Ga1 Sc3 [I4/mmm] by GGA-PBEsol -> ρλ along the c-axis 12.24 10⁻¹⁶ Ω m²
As1 Cs1 Ga1 H1 [P3m1] by GGA-PBEsol -> formation energy per atom -0.4 eV atom⁻¹